DFT-r2SCAN predicts that Na9AcSi4S12 (space group C2) has an electrons per atom (filled shells, Ac 6d) of 1.7, an electrons per atom (filled shells, Ac 5f) of 0.4, a band centre from the valence band top (filled shells, Ac 5f) of -2.65 eV, an electrons per atom (filled shells, Si 3p) of 2.3, an electrons per atom (filled shells, S 3p) of 4.9 and a band centre from the valence band top (filled shells, S 3p) of -1.94 eV.
DFT-r2SCAN predicts that Cr3Al (space group Fm-3m) has an electrons per atom (filled shells, Cr 3d) of 5.1, a band centre from the valence band top (filled shells, Cr 3d) of -2.33 eV, an electrons per atom (filled shells, Al 3p) of 2.5 and a band centre from the valence band top (filled shells, Al 3p) of -3.19 eV.
DFT-r2SCAN gives Sc6IrCu2 (space group Immm) an electrons per atom (filled shells, Sc 3d) of 1.9, a band centre from the Fermi level (filled shells, Sc 3d) of -1.47 eV, an electrons per atom (filled shells, Ir 5d) of 8.1, a band centre from the Fermi level (filled shells, Ir 5d) of -2.85 eV, an electrons per atom (filled shells, Cu 3d) of 9.7 and a band centre from the Fermi level (filled shells, Cu 3d) of -3.55 eV.
r2SCAN+rVV10 gives Rb2ThI2Cl4 (space group I4/mmm) an electrons per atom (filled shells, Rb 4p) of 6.0, a band centre from the valence band top (filled shells, Rb 4p) of -9.61 eV, an electrons per atom (filled shells, Th 6d) of 2.2, an electrons per atom (filled shells, Th 5f) of 0.7, a band centre from the valence band top (filled shells, Th 5f) of -1.13 eV and an electrons per atom (filled shells, I 5p) of 5.4.
DFT-r2SCAN predicts that U6Fe16Si7 (space group Fm-3m) has an electrons per atom (filled shells, Si 3p) of 3.0 and a band centre from the Fermi level (filled shells, Si 3p) of -3.79 eV.
r2SCAN+U predicts that PbNi(SeO3)2 (space group Pnma) has an electrons per atom (filled shells, Se 4p) of 2.1, a band centre from the valence band top (filled shells, Se 4p) of -4.91 eV, an electrons per atom (filled shells, O 2p) of 4.9 and a band centre from the valence band top (filled shells, O 2p) of -2.87 eV.
DFT-r2SCAN gives ZrCo6Ga6 (space group Immm) an electrons per atom (filled shells, Zr 4d) of 3.2, a band centre from the Fermi level (filled shells, Zr 4d) of -2.70 eV, an electrons per atom (filled shells, Co 3d) of 7.8, a band centre from the Fermi level (filled shells, Co 3d) of -2.83 eV, an electrons per atom (filled shells, Ga 4s) of 1.1 and a band centre from the Fermi level (filled shells, Ga 4s) of -7.13 eV.
DFT-r2SCAN predicts that OsGa2 (space group Fddd) has an electrons per atom (filled shells, Os 5d) of 7.2, a band centre from the valence band top (filled shells, Os 5d) of -2.52 eV, an electrons per atom (filled shells, Ga 4s) of 1.0, a band centre from the valence band top (filled shells, Ga 4s) of -7.18 eV, an electrons per atom (filled shells, Ga 4p) of 2.1 and a band centre from the valence band top (filled shells, Ga 4p) of -4.61 eV.
DFT-r2SCAN gives Zr2PdZn6 (space group P-3m1) an electrons per atom (filled shells, Zr 4d) of 3.6, a band centre from the Fermi level (filled shells, Zr 4d) of -1.74 eV, an electrons per atom (filled shells, Pd 4d) of 9.4, a band centre from the Fermi level (filled shells, Pd 4d) of -3.53 eV, an electrons per atom (filled shells, Zn 3d) of 10 and a band centre from the Fermi level (filled shells, Zn 3d) of -7.52 eV.
DFT-r2SCAN predicts that Sc3Sb2O2 (space group C2/m) has an electrons per atom (filled shells, O 2p) of 4.9 and a band centre from the Fermi level (filled shells, O 2p) of -5.64 eV.
DFT-r2SCAN predicts that Ni3Zn2In (space group P4/mmm) has an electrons per atom (filled shells, In 5p) of 2.6 and a band centre from the Fermi level (filled shells, In 5p) of -4.30 eV.
DFT-r2SCAN predicts that HfVPd6 (space group P4/mmm) has an electrons per atom (filled shells, Hf 5d) of 2.7, a band centre from the Fermi level (filled shells, Hf 5d) of -3.37 eV, an electrons per atom (filled shells, V 3d) of 3.6, a band centre from the Fermi level (filled shells, V 3d) of -1.81 eV, an electrons per atom (filled shells, Pd 4d) of 9.3 and a band centre from the Fermi level (filled shells, Pd 4d) of -3.20 eV.
DFT-r2SCAN predicts that La2MgZn3In4 (space group P-4m2) has an electrons per atom (filled shells, In 5s) of 1.3, a band centre from the Fermi level (filled shells, In 5s) of -5.77 eV, an electrons per atom (filled shells, In 5p) of 2.8 and a band centre from the Fermi level (filled shells, In 5p) of -2.36 eV.
DFT-r2SCAN predicts that CaCu4Au8 (space group I4/mmm) has an electrons per atom (filled shells, Cu 3d) of 9.8, a band centre from the Fermi level (filled shells, Cu 3d) of -2.58 eV, an electrons per atom (filled shells, Au 5d) of 9.8 and a band centre from the Fermi level (filled shells, Au 5d) of -4.53 eV.
DFT-r2SCAN gives Cr8P5 (space group Amm2) an electrons per atom (filled shells, Cr 3d) of 5.1, a band centre from the Fermi level (filled shells, Cr 3d) of -2.28 eV, an electrons per atom (filled shells, P 3p) of 3.8 and a band centre from the Fermi level (filled shells, P 3p) of -4.49 eV.
r2SCAN+rVV10 predicts that Ba(OH)Cl·2H2O (space group P4/nmm) has an electrons per atom (filled shells, Ba 5p) of 6.0, a band centre from the valence band top (filled shells, Ba 5p) of -10.29 eV, an electrons per atom (filled shells, O 2p) of 5.1, a band centre from the valence band top (filled shells, O 2p) of -2.63 eV, an electrons per atom (filled shells, H 1s) of 0.4 and a band centre from the valence band top (filled shells, H 1s) of -5.96 eV.
r2SCAN+rVV10 gives KPSe2S (space group Immm) an electrons per atom (filled shells, K 3p) of 6.0, a band centre from the valence band top (filled shells, K 3p) of -13.42 eV, an electrons per atom (filled shells, P 3p) of 2.9, an electrons per atom (filled shells, Se 4p) of 4.6, a band centre from the valence band top (filled shells, Se 4p) of -1.87 eV and an electrons per atom (filled shells, S 3p) of 4.4.
DFT-r2SCAN predicts that La4AuGa3 (space group Pmm2) has an electrons per atom (filled shells, La 5d) of 2.1, a band centre from the Fermi level (filled shells, La 5d) of -1.60 eV, an electrons per atom (filled shells, La 4f) of 0.1, a band centre from the Fermi level (filled shells, La 4f) of -1.14 eV, an electrons per atom (filled shells, Au 5d) of 9.5 and a band centre from the Fermi level (filled shells, Au 5d) of -4.95 eV.
r2SCAN+U gives MgInNpCl6 (space group P-31c) an electrons per atom (filled shells, Cl 3p) of 5.5 and a band centre from the valence band top (filled shells, Cl 3p) of -3.15 eV.
r2SCAN+rVV10 predicts that Rb4AuI2Br (space group P2/m) has an electrons per atom (filled shells, Rb 4p) of 6.0, a band centre from the valence band top (filled shells, Rb 4p) of -9.70 eV, an electrons per atom (filled shells, Au 5d) of 10, a band centre from the valence band top (filled shells, Au 5d) of -0.98 eV, an electrons per atom (filled shells, I 5p) of 5.7 and a band centre from the valence band top (filled shells, I 5p) of -0.78 eV.
r2SCAN+U gives CoP4O12 (space group P-1) an electrons per atom (filled shells, Co 3d) of 6.7, a band centre from the valence band top (filled shells, Co 3d) of -4.80 eV, an electrons per atom (filled shells, P 3p) of 1.1, a band centre from the valence band top (filled shells, P 3p) of -5.84 eV, an electrons per atom (filled shells, O 2p) of 5.0 and a band centre from the valence band top (filled shells, O 2p) of -3.11 eV.
DFT-r2SCAN predicts that La2NiSn3 (space group Pmm2) has an electrons per atom (filled shells, Sn 5s) of 1.3, a band centre from the Fermi level (filled shells, Sn 5s) of -7.84 eV, an electrons per atom (filled shells, Sn 5p) of 2.8 and a band centre from the Fermi level (filled shells, Sn 5p) of -2.68 eV.
r2SCAN+U predicts that Ac2MgCrO6 (space group P21/c) has an electrons per atom (filled shells, Cr 3d) of 3.9, a band centre from the valence band top (filled shells, Cr 3d) of -3.09 eV, an electrons per atom (filled shells, Ac 6d) of 1.1, a band centre from the valence band top (filled shells, Ac 6d) of -3.10 eV, an electrons per atom (filled shells, Ac 5f) of 0.4 and a band centre from the valence band top (filled shells, Ac 5f) of -2.68 eV.
DFT-r2SCAN predicts that pseudobrookite Sc2TiO5 has an electrons per atom (filled shells, Sc 3d) of 1.2, a band centre from the valence band top (filled shells, Sc 3d) of -2.47 eV, an electrons per atom (filled shells, Ti 3d) of 1.9, a band centre from the valence band top (filled shells, Ti 3d) of -2.95 eV, an electrons per atom (filled shells, O 2p) of 4.9 and a band centre from the valence band top (filled shells, O 2p) of -2.02 eV.